CrTe, slab model of the (101̄0) surface, about 10 Å thick by r2SCAN+rVV10 -> vacuum work function 4.6 eV
Co3NiSi2 (P21/m), (010) surface, 3.7 Å film by revPBE -> DOS within ~0.2 eV of E_F 1.540 states/eV per atom